Computed values

Within DD-PBE0 on HSE06 geometries, a Fe atom occupying a Ge lattice site (FeGe) in rutile germanium dioxide [P4₂/mnm, No. 136] (charge 0, spin 1, about D2h symmetry, nucleus: Ge with 6 O at 1.87 to 1.91 Å, 2.86 Å from the atom with the most spin, mean of 2 alike) (remark: the isotropic part lacks core polarization) is found to have an isotropic ⁷³Ge hyperfine constant of 1.20 MHz and an anisotropic ⁷³Ge hyperfine coupling constant b (A∥ = a + 2b) of -0.11 MHz.